[LAK] orthorhombic Ga2Mg (Pbam, No. 55), r2SCAN-optimized geometry with lattice parameters c < a < b: (ρ₀λ)_a, constant mean free path = 19.0 ×10⁻¹⁶ Ω m², resistivity–mean free path product for transport along b, constant-λ approximation = 32.0 ×10⁻¹⁶ Ω m², c-axis ρ₀λ figure of merit in the constant-mean-free-path approximation = 12.0 ×10⁻¹⁶ Ω m², constant-mean-free-path ρλ (harmonic mean over the three principal axes) = 18.0 ×10⁻¹⁶ Ω m²
[PBEsol] NaCl-type YS (remark: not checked against measurements): ρ₀λ figure of merit in the constant-mean-free-path approximation = 9.72 ×10⁻¹⁶ Ω m²